| Formula | System | Theory | Remark | Energy of mixing from CuO and CuS as such sheets [meV/atom] |
|---|---|---|---|---|
| Cu4S3O | two-dimensional structure | DFT (PBEsol) | doubtful: the cell and its end members may not have kept one structure | 46.16 |